Mg4SSe2Te (Cm) by HSE03 -> calculated energy gap 2.68 eV